Computed values

| formula | symmetry | system | functional | electron mean free path (EMFP) at room temperature [nm] |
|---|---|---|---|---|
| InCu₂ | Fd3̄m, no. 227 | - | r²SCAN | 19.25 |
| AgGaY₂ | Fm3̄m, no. 225 | - | GGA-PBEsol | 4.693 |
| AuSb | P63/mmc | - | GGA-PBEsol | 7.353 |
| NiAs-type niobium monosulfide | P6₃/mmc, no. 194 | started as NiAs type | GGA-PBEsol | 2.465 |
| InAg₂Ta | F4̄3m, no. 216 | - | r²SCAN | 5.043 |
| AlAuTa₂ | Cmm2, no. 35 | on the lattice of Ta2AuZn | GGA-PBEsol | 7.363 |
| AlZnY₂ | Fm3̄m, no. 225 | - | GGA-PBEsol | 6.381 |
| YZn₂Sr | Fm3̄m, no. 225 | - | r²SCAN | 4.162 |